Simulation summary

Formula  Case  Functional  Remark  Result
thermal ALD of WSi$_{2}$ on Si-terminated tetragonal WSi$_{2}$(112) using W(CH$_{3}$)$_{6}$ and then SiH$_{3}$Cl  doses: 10 Pa for 2 s then 100 Pa for 10 s, with 5 s purges  a mean-field microkinetic model on r2SCAN+rVV10//rev-vdW-DF2 (worse than guessing on published processes)  this model missed its lab check; growth from the precursor alone may be false; the model has no sink for the precursor's carbon, so any that stays limits growth; some by-products' volatility is assumed; saturation is unsure, as dense layers rebuild the surface; no growth of WSi2, with solid SiC favoured; that may be false, as this functional puts deposition too far uphill  net number of Si atoms deposited per unit area per cycle at 100 °C 0.00 atoms/nm²; net number of W atoms deposited per unit area per cycle at 100 °C 0.00 atoms/nm²
thermal ALD of TiSi2 on Si-terminated C54-TiSi2(111) from Ti(N(CH3)2)3Cp, then SiH4  doses: 10 Pa for 2 s then 100 Pa for 10 s, with 5 s purges  a mean-field microkinetic model on optB88-vdW//rev-vdW-DF2 (worse than guessing on published processes)  this model missed its lab check; the model has no sink for the precursor's carbon, so any that stays limits growth; saturation is unsure, as dense layers rebuild the surface; no growth of TiSi2, with solid SiC favoured; that may be false, as this functional puts deposition too far uphill  net number of Si atoms deposited per unit area per cycle at 100 °C 0.00 atoms/nm²; net number of Ti atoms deposited per unit area per cycle at 100 °C 0.00 atoms/nm²; net number of Si atoms deposited per unit area per cycle at 200 °C 0.00 atoms/nm²; net number of Ti atoms deposited per unit area per cycle at 200 °C 0.00 atoms/nm²; net number of Si atoms deposited per unit area per cycle at 300 °C 0.00 atoms/nm²; net number of Ti atoms deposited per unit area per cycle at 300 °C 0.00 atoms/nm²